Computed values

TiSSe, sheet by BLYP (remark: doubtful) -> work function 5.15 eV
monoclinic PtSn2TaSe8 (Pm, #6), two-dimensional (2D) nanosheet, 1 layer by r²SCAN+rVV10 -> work function 5.32 eV
NiScMg, (001)-cut slab, about 8 Å thick (on the ordered crystal's own axes), with Zn for the outermost Mg by GGA-PBEsol -> work function 3.63 eV
cubic AlW(001) surface (Fd-3m, #227), 10.9 Å film by DFT-LDA -> work function 3.98 eV
hexagonal SnInTi4C2(11-20) surface (P-6m2, #187), 6.2 Å film by HSE12s -> work function 3.60 eV
tetragonal Ta2TiGe2(100) surface (P4/mbm, #127), 10.1 Å film by GGA-PBEsol -> work function 4.36 eV
trigonal AgPt8(0001) surface (P-31m, #162), 13.6 Å film by r²SCAN+SOC -> work function 5.67 eV
Hf3Si2, (101)-cut slab, about 8 Å thick, with Zr for the outermost Hf by r²SCAN -> work function 3.63 eV
NiCoIr2, (100)-cut slab, about 7 Å thick, with Fe for the outermost Co by r²SCAN (remark: doubtful) -> work function 5.01 eV
orthorhombic BiSn5Mg6(001) surface (Immm, #71), 21.7 Å film by N12 -> work function 3.55 eV
Cu2Ti, (10-10)-cut slab, about 7 Å thick, with Co for the outermost Cu by r²SCAN (remark: doubtful) -> work function 4.45 eV
tetragonal Bi2SnBa2(100) surface (P4/mbm, #127), 12.6 Å film by r²SCAN (remark: doubtful) -> work function 2.84 eV
hexagonal GaNiLa(11-20) surface (P6_3/mmc, #194), 4.3 Å film by HSE -> work function 3.50 eV
monoclinic Ru3Cu2O8(100) surface (C2/m, #12), 4.7 Å film by r²SCAN+rVV10 (remark: doubtful) -> work function 5.41 eV
orthorhombic In6Ti5(001) surface (Immm, #71), 6.6 Å film by GGA-PBEsol -> work function 4.07 eV
trigonal MoWC(10-10) surface (P-3m1, #164), 5.3 Å film by v2-sregTM -> work function 3.92 eV